[GAM] ordered In₀.₂Ga₀.₆Al₀.₂Sb (space group R3m, rhombohedral), +1% equibiaxial strain in (0001): softest optical mode frequency at q = 0 (negative if unstable) = 30.96 cm-1
[DFT (PBEsol)] C1 Hf2 In1 Ta1 (space group P4/mmm, tetragonal): softest optical mode frequency at q = 0 (negative if unstable) = 87.55 cm-1
[DFT (PBEsol)] Mg1 S6 Sr5 (space group C2/m, monoclinic), uniaxial ε_[010] = +2.4%, ε⊥ = 0: softest optical mode frequency at q = 0 (negative if unstable) = 80.65 cm-1
[DFT-LDA] B3 Ca4 Li1 N6 (space group Im3̄m, cubic), at the lattice parameters of LiSr₄B₃N₆: softest optical mode frequency at q = 0 (negative if unstable) = 61.78 cm-1, average electronic part of the relative permittivity = 4.356, isotropically averaged refractive index n(λ → ∞) = 2.087, extraordinary minus ordinary refractive index = 0.000
[SevenNet-l3i5 (machine-learned potential)] Ba2RuAlO6 (space group Fm-3m), +3% shear strain between [110] and [001] (remark: not the ground state): softest optical mode frequency at q = 0 (negative if unstable) = 126.5 cm-1
[DFT (PBEsol)] Au1 Ca1 Ga1 In1 (space group C2/m, monoclinic), under 3 GPa: softest optical mode frequency at q = 0 (negative if unstable) = 67.63 cm-1
[DFT (PBEsol)] ordered Mg₀.₅Cd₀.₅S (space group I4̄2d, tetragonal): softest optical mode frequency at q = 0 (negative if unstable) = 63.35 cm-1, direction-averaged lattice contribution to the thermal conductivity at 300 K = 8.133 W/mK, lattice thermal conductivity κ⊥ (normal to c) at 300 K = 7.749 W/mK, lattice thermal conductivity parallel to c (300 K) = 8.902 W/mK, Tr(κL)/3 at 300 K with zero isotopic mass variance = 8.310 W/mK
[r2SCAN meta-GGA] NaCl-type strontium oxide, -0.8% equibiaxial strain in (001): softest optical mode frequency at q = 0 (negative if unstable) = 200.4 cm-1, average electronic part of the relative permittivity = 3.522, isotropically averaged refractive index n(λ → ∞) = 1.877, extraordinary minus ordinary refractive index = -0.002; vs lab value: unstrained SrO (Fm-3m): electronic permittivity 3.31 (square of refractive index), refractive index 1.87 (at 589.3 nm, 293 K)
[SevenNet-0 (machine-learned potential)] Cr2AlB (space group P63/mmc), -1.6% uniaxial strain along [11-20]: softest optical mode frequency at q = 0 (negative if unstable) = 70.93 cm-1
[r2SCAN meta-GGA] La3Au3SbAs2H3 (space group R3): softest optical mode frequency at q = 0 (negative if unstable) = 48.64 cm-1
[r2SCAN meta-GGA] GeSe₂ (germanium diselenide) (space group I4̄2d, tetragonal), -1.5% equibiaxial strain in (110): softest optical mode frequency at q = 0 (negative if unstable) = 57.50 cm-1, average electronic part of the relative permittivity = 6.595, isotropically averaged refractive index n(λ → ∞) = 2.568; vs lab value: unstrained GeSe2 (phase not stated): refractive index 2.83 (at 589 nm, middle principal value)
[r2SCAN meta-GGA] Ge2 Y1 (space group P6/mmm, hexagonal), at the lattice parameters of YSi₂: softest optical mode frequency at q = 0 (negative if unstable) = -87.07 cm-1
[PET-OMAD-S+D3(BJ) (machine-learned potential)] alpha-tungsten hexachloride, under 4 GPa: softest optical mode frequency at q = 0 (negative if unstable) = 103.2 cm-1
[DFT (PBEsol)] Cu1 P1 Si1 Ti1 (space group P4/nmm, tetragonal): softest optical mode frequency at q = 0 (negative if unstable) = 117.3 cm-1
[HSE06 hybrid DFT] Ti2Rh (space group Fd-3m): softest optical mode frequency at q = 0 (negative if unstable) = -272.7 cm-1
[DFT (PBEsol)] N1 Ta1 Ti1 (space group P3̄m1, trigonal): softest optical mode frequency at q = 0 (negative if unstable) = 96.01 cm-1, ρph(300 K) in the ab plane = 28.09 μΩ·cm, phonon contribution to the c-axis resistivity at 300 K = 19.82 μΩ·cm, dimensionless electron–phonon coupling λel-ph = 0.282, electronic MFP λe (T = 300 K) = 9.512 nm